DFT results

According to PBEsol, KInO₂ (space group R-3m, rhombohedral) has an E_form of -1.6 eV/atom.
According to PET-OMAD-S (machine-learned potential), CsGaSe₂ (space group C2/c, monoclinic) has a V/N of 33 Å^3/atom.